At the r2SCAN level, LaTiN2 (Pmmn) shows a stiffness coefficient c11 of 235 GPa, a stiffness coefficient c12 of 113 GPa, a stiffness coefficient c13 of 98.2 GPa, a stiffness coefficient c22 of 375 GPa, a stiffness coefficient c23 of 118 GPa and a stiffness coefficient c33 of 298 GPa.
According to r2SCAN, chalcopyrite CuS₂Tl has a stiffness coefficient c11 of 82.1 GPa, a stiffness coefficient c12 of 56.2 GPa, a stiffness coefficient c13 of 55.2 GPa, a stiffness coefficient c33 of 81.6 GPa, a stiffness coefficient c44 of 34.5 GPa and a stiffness coefficient c66 of 33.4 GPa.
According to r2SCAN, orthorhombic Hf₂SbSc (No. 63) has a stiffness coefficient c11 of 137 GPa, a stiffness coefficient c12 of 52.5 GPa, a stiffness coefficient c13 of 81.3 GPa, a stiffness coefficient c22 of 195 GPa, a stiffness coefficient c23 of 54.5 GPa and a stiffness coefficient c33 of 136 GPa.
At the r2SCAN level, Ba3IrC4 (C2/m) shows a stiffness coefficient c44 of 18.5 GPa, a stiffness coefficient c55 of 28.5 GPa, a stiffness coefficient c66 of 9.2 GPa, a stiffness coefficient c15 of -21.8 GPa, a stiffness coefficient c25 of 9.8 GPa and a stiffness coefficient c35 of 11.9 GPa.
According to r²SCAN+rVV10, monoclinic NbS₄Ti (No. 12) has a stiffness coefficient c46 of -17.8 GPa.
According to r²SCAN+rVV10, orthorhombic titanium tetrafluoride (No. 62) has a stiffness coefficient c11 of 28.7 GPa, a stiffness coefficient c12 of 9.4 GPa, a stiffness coefficient c13 of 14.4 GPa, a stiffness coefficient c22 of 261 GPa, a stiffness coefficient c23 of 6.8 GPa and a stiffness coefficient c33 of 33.5 GPa.
According to r²SCAN+rVV10, monoclinic C₁₃H₁₄MnNO₃ (No. 5) has a stiffness coefficient c11 of 20.0 GPa, a stiffness coefficient c12 of 9.4 GPa, a stiffness coefficient c13 of 9.1 GPa, a stiffness coefficient c22 of 22.8 GPa, a stiffness coefficient c23 of 7.8 GPa and a stiffness coefficient c33 of 22.9 GPa.
At the r2SCAN level, CdGe2O5 (P-1) shows a stiffness coefficient c24 of 22.3 GPa, a stiffness coefficient c25 of 12.7 GPa, a stiffness coefficient c26 of -23.0 GPa, a stiffness coefficient c34 of -10.2 GPa, a stiffness coefficient c35 of 13.9 GPa and a stiffness coefficient c36 of -17.2 GPa.
At the r2SCAN level, monoclinic C₂NO₂Ti₆ (No. 12) shows a stiffness coefficient c11 of 407 GPa, a stiffness coefficient c12 of 127 GPa, a stiffness coefficient c13 of 138 GPa, a stiffness coefficient c22 of 404 GPa, a stiffness coefficient c23 of 133 GPa and a stiffness coefficient c33 of 353 GPa.
At the r2SCAN level, Ca6HfO8 (Fm-3m) shows a stiffness coefficient c11 of 206 GPa, a stiffness coefficient c12 of 60.6 GPa and a stiffness coefficient c44 of 75.1 GPa.
According to r2SCAN, hexagonal Ga₃Mg₃Ru₂ (No. 189) has a stiffness coefficient c11 of 187 GPa, a stiffness coefficient c12 of 80.6 GPa, a stiffness coefficient c13 of 57.3 GPa and a stiffness coefficient c33 of 187 GPa.
At the r²SCAN+rVV10 level, RbCdGeAs2 (P-1) shows a stiffness coefficient c24 of -5.2 GPa, a stiffness coefficient c25 of 0.8 GPa, a stiffness coefficient c26 of -3.0 GPa, a stiffness coefficient c34 of 1.6 GPa, a stiffness coefficient c35 of 2.9 GPa and a stiffness coefficient c36 of 4.8 GPa.